With rev-vdW-DF2, we obtain for Mo(OH)* → MoO* + H* on the Si-terminated tetragonal MoSi$_2$(112) surface a O-H distance in the transition state (breaking bond) of 1.39 Å, a magnitude of the transition state's imaginary frequency (rigid slab) of 1427 cm-1, a net Bader charge on the adsorbate in the transition state of 0.06 e and a zero-point correction to the forward barrier of -0.12 eV. With rev-vdW-DF2, we obtain for HCOOH* → HCOO* + H* on Ru(0001) precovered with 9.8 CO/nm² (slab area 1.02 × 10⁻¹⁴ cm² per cell) a O-H distance in the transition state (breaking bond) of 1.36 Å, a magnitude of the transition state's imaginary frequency (rigid slab) of 959 cm-1, a net Bader charge on the adsorbate in the transition state of -0.30 e and a zero-point correction to the forward barrier of -0.23 eV. Calculations on CH$_3$CHOH* → CH$_3$CHO* + H* on Mo(110) with rev-vdW-DF2 yield a O-H distance in the transition state (breaking bond) of 1.31 Å, a magnitude of the transition state's imaginary frequency (rigid slab) of 1345 cm-1, a net Bader charge on the adsorbate in the transition state of -0.76 e and a zero-point correction to the forward barrier of -0.22 eV. With rev-vdW-DF2, we obtain for COOH* → CO$_2$* + H* on Rh(111) a O-H distance in the transition state (breaking bond) of 1.46 Å, a magnitude of the transition state's imaginary frequency (rigid slab) of 957 cm-1, a net Bader charge on the adsorbate in the transition state of -0.39 e and a zero-point correction to the forward barrier of -0.23 eV. Calculations on COOH* → CO$_2$* + H* on Cu(111) with rev-vdW-DF2 yield a O-H distance in the transition state (breaking bond) of 1.46 Å, a magnitude of the transition state's imaginary frequency (rigid slab) of 1432 cm-1, a net Bader charge on the adsorbate in the transition state of -0.54 e and a zero-point correction to the forward barrier of -0.23 eV. Calculations on the elementary step acacH* → acac* + H* on the (111) surface of iridium (Hacac: acetylacetone (enol), acac: acetylacetonate) with rev-vdW-DF2 yield a O-H distance in the transition state (breaking bond) of 1.39 Å, a magnitude of the transition state's imaginary frequency (rigid slab) of 1110 cm-1, a net Bader charge on the adsorbate in the transition state of -0.38 e and a zero-point correction to the forward barrier of -0.18 eV. With rev-vdW-DF2, we obtain for the reaction CH2C(OH)CHCO* → CH2C(O)CHCO* + H* on Ni(111) a O-H distance in the transition state (breaking bond) of 1.38 Å, a magnitude of the transition state's imaginary frequency (rigid slab) of 1181 cm-1, a net Bader charge on the adsorbate in the transition state of -0.89 e and a zero-point correction to the forward barrier of -0.18 eV. With rev-vdW-DF2, we obtain for the reaction H2O* + O* → 2 OH* on Si-terminated tetragonal WSi2(112) (remark: the surface itself rearranges) a O-H distance in the transition state (breaking bond) of 1.15 Å, a H-O distance in the transition state (forming bond) of 1.32 Å, a magnitude of the transition state's imaginary frequency (rigid slab) of 376 cm-1 and a net Bader charge on the adsorbate in the transition state of -1.67 e.